Calculated properties

Within r2SCAN+rVV10, monoclinic HfTe<sub>3</sub> (P2<sub>1</sub>/m) is found to have a volume of 29.1 Å³/atom.